Within LDA, Nb3SnS8 [R3m] is found to have a theoretical electronic band gap of 0.00 eV.
In2Ga2As3P [No. 156] (under biaxial strain of +2% in the (10-10) plane) was studied in HSE (remark: doubtful: the step to a band edge, which was taken from another method's bands, may not hold here), where its theoretical electronic band gap equals 0.39 eV.
Within HSE03, In4PAs2Sb [No. 8] (under biaxial strain of -1.5% in the (001) plane) (remark: doubtful: the step to a band edge, which was taken from another method's bands, may not hold here) is found to have a theoretical electronic band gap of 0.00 eV.
Within GGA-PBE, Ga3Al3N5Sb [No. 156] is found to have a theoretical electronic band gap of 0.00 eV.
NbZr3O8 [No. 139] (at a pressure of 6 GPa) was studied in r²SCAN, where its theoretical electronic band gap equals 0.00 eV.
In2B3N5 [No. 42] (at a pressure of 1 GPa) was studied in HSE06@PBE, where its theoretical electronic band gap equals 2.91 eV.
14H-SiC [No. 156] (under biaxial strain of -1.2% in the (0001) plane) was studied in GLLB-SC, where its theoretical electronic band gap equals 3.01 eV. In the lab, unstrained SiC (4H, P63mc) shows a band gap of 3.2 eV (300 K).
Within GGA-PBEsol, ZrSiC2 [No. 156] (12% unlike-species pairs, P3m1 ordering) is found to have a theoretical electronic band gap of 0.54 eV.